## elemental tin (Sn) in P6/mmm, #191
rev-vdW-DF2 results
electronic DOS in a window of about ±0.4 eV centered on the Fermi energy: 0.504 states/eV per atom